Simulation summary

Crystal & System & Theory & Remark & Result \\
\hline
N_O with added H near the a-Al₂O₃/a-In₃GaZn₂O₈ interface & z = 0.1 Å into amorphous In₃GaZn₂O₈, with z = 0 at interface 1 & r2SCAN & one site in one model; the passivant doesn't stay bonded at the defect; its depth differs with its charge; this method missed its lab check & bond length O-H (q = +5) 0.981 Å; ωe of the O-H stretch, charge state +5 3419 cm⁻¹; anharmonic oxygen-hydrogen stretching wavenumber, charge +5 3137 cm⁻¹; harmonic ω(O-D) at charge state +5 2489 cm⁻¹; O-D local vibrational mode (LVM) frequency with anharmonic correction, charge state +5 2342 cm⁻¹ \\
Fe_Ga with added H near the a-SiO₂/a-InGaZnO₄ interface & z = 2.6 Å into amorphous InGaZnO₄, with z = 0 at interface 1 & r2SCAN & one site in one model; this method missed its lab check & bond length O-H (q = +1) 1.009 Å; ωe of the O-H stretch, charge state +1 2859 cm⁻¹; harmonic ω(O-D) at charge state +1 2081 cm⁻¹; O-D local vibrational mode (LVM) frequency with anharmonic correction, charge state +1 1814 cm⁻¹ \\
W on Ga's site with added H near the interface of amorphous Al2O3 on amorphous InGaZnO4 & 2.6 Å into the amorphous InGaZnO4 from interface 2 & r2SCAN & one site in one model; its depth differs with its charge; this method missed its lab check & bond length O-H (q = +4) 0.983 Å; ωe of the O-H stretch, charge state +4 3294 cm⁻¹; anharmonic oxygen-hydrogen stretching wavenumber, charge +4 2988 cm⁻¹; harmonic ω(O-D) at charge state +4 2398 cm⁻¹; O-D local vibrational mode (LVM) frequency with anharmonic correction, charge state +4 2237 cm⁻¹ \\
N on O's site with added H near the interface of amorphous Al2O3 on amorphous InGa3Zn2O8 & 6.3 Å into the amorphous InGa3Zn2O8 from interface 1 & r2SCAN & one site in one model; the passivant doesn't stay bonded at the defect; this method missed its lab check & bond length O-H (q = +6) 0.983 Å; ωe of the O-H stretch, charge state +6 3368 cm⁻¹; anharmonic oxygen-hydrogen stretching wavenumber, charge +6 3068 cm⁻¹; harmonic ω(O-D) at charge state +6 2452 cm⁻¹; O-D local vibrational mode (LVM) frequency with anharmonic correction, charge state +6 2295 cm⁻¹ \\